crystal; space group; case; functional; remark; result
4H-SiC; P63mc; B on C's site next to interstitial H, 4H polytype, charge -1, spin 1/2, on the quasi-cubic site of C, about Cs symmetry, nucleus: Si with 1 H at 1.70 Å, 3 C at 1.87 to 1.89 Å and 1 B at 1.99 Å, 1.7 Å from the atom with the most spin; r2SCAN on HSE06 geometries; "this charge is never the stable one; rough, as it's sensitive to the k-mesh; the isotropic part lacks core polarization"; "isotropic hyperfine interaction with the ²⁹Si nucleus -129 MHz; anisotropic HF interaction constant b for ²⁹Si (defined by A∥ = a + 2b) -4.05 MHz"
CH₃NCH₂* on Si-terminated Mo₃Si(110); -; -; optB88-vdW//rev-vdW-DF2; the same calculation in rev-vdW-DF2 missed its lab check on binding energies; "adsorption free energy in the harmonic approximation at 200 °C and 10 Pa -0.27 eV; adsorption free energy in the harmonic approximation at 300 °C and 10 Pa 0.01 eV; adsorption free energy in the harmonic approximation at 400 °C and 10 Pa 0.29 eV"
amorphous In-Ga-Zn oxide (In:Ga:Zn = 1:1:2); -; "O atom (bonded to 1 Ga and 3 Zn; 3.19 Å from the defect) at interstitial H (charge -1; as H on metal; nearest metals Zn at 1.7 Å, In at 2.1 Å, Zn at 2.3 Å, Ga at 2.6 Å and In at 3.2 Å)"; r²SCAN; "such values missed their lab check; a learned potential made the glass; usually not the lowest form at this charge; the sign means little, as η is near 1"; "¹⁷O QCC (C_Q) -1.55 MHz; quadrupolar asymmetry 0.91"
slab model of the monoclinic HfO₂ (011) surface (P21/c, free-standing, 8 cation layers); -; each face with 3 extra O in peroxide form per 37 Å² surface cell; r2SCAN+rVV10; "the same calculation in HSE06 missed its lab check; the k-mesh can miss a band edge"; "depth of the bulk valence band maximum below the higher of the two surface vacuum levels 8.97 eV; IE from the bulk valence band edge (lower-E_vac face) 7.74 eV"
the reaction CCCCC* → CCCC* + C* on Ru(10-15); -; -; optB88-vdW//rev-vdW-DF2; not checked against measurements; ΔE of reaction with adsorbates at infinite separation -0.52 eV
gaseous Hf(MeCp)(NMe2); -; name: (dimethylamido)(methylcyclopentadienyl)hafnium; r2SCAN-D4//ωB97X-D3(BJ); "not checked against measurements; a ground state's spin is unsure"; "vertical IP 6.05 eV; adiabatic ionization potential with rearrangement of the cation 5.25 eV; vertical first electron affinity 0.31 eV; adiabatic electron affinity 0.37 eV"
Cu-decorated Σ9 [11̄0] (221) symmetrical tilt GB in CsCl-type RuAl (Cu on Al sites); -; solute coverage 1.25 atoms/nm²; LAK + Landauer transport; "the same calculation in r2SCAN missed its lab check on pure metals' clean boundaries; may not be converged"; "solute-induced increase in specific grain boundary resistance 0.097 fΩ m²; Sharvin-corrected specific resistance 0.998 fΩ m²; average electron reflection coefficient 57.9 %; Landauer–Büttiker conductance per unit area 0.5798 ×10¹⁵ S/m²"
gas-phase DI process e⁻ + SF₅Br → SF₄Br⁺ (weakly associated fragments) + F + 2e⁻; -; -; r2SCAN-D4//ωB97X-D3(BJ); not checked against measurements; thermochemical reaction threshold ΔE(0 K) 13.16 eV
O interstitial in 4:2:3 (In:Ga:Zn) amorphous In-Ga-Zn oxide; -; at a site where it rests at charge 0 as a peroxide ion, with O bonded to Zn at 1.91 Å, Zn at 2.05 Å, and O bonded to In at 2.13 Å, In at 2.28 Å, In at 2.52 Å; HSE06; "a learned potential made the glass; not checked against measurements, and a related check on crystals missed; one site in one model"; E(2-/0) - E_VBM 1.80 eV
loss of one Cl atom from adsorbed BCl₂ to the W(110) surface, leaving BCl* and Cl*; -; -; RPBE//rev-vdW-DF2; not checked against measurements; ΔE of reaction with adsorbates at infinite separation -1.31 eV
gaseous Ga(CH2SiMe3)Cl2⁺; -; doublet, cation of: dichloro(trimethylsilylmethyl)gallium; ωB97X-D3(BJ); -; "net Hirshfeld charge on the Ga atom 0.53 e; Hirshfeld charge on the trimethylsilylmethyl ligand 0.67 e; Hirshfeld atomic charge of each Cl -0.10 e; Hirshfeld spin on Ga 0.10; Hirshfeld spin population on the trimethylsilylmethyl ligand 0.78; Hirshfeld spin density on each chlorine atom 0.06"
ScPd₂Ga; Fm3̄m; r²SCAN geometry; LAK + Boltzmann transport with a constant relaxation time; "the same calculation in r2SCAN missed its lab check on Hall coefficients for a constant mean free path; the lattice has imaginary phonons at 295 K in one or more functionals"; weak-field ordinary Hall coefficient at 295 K 0.437 ×10⁻¹⁰ m³/C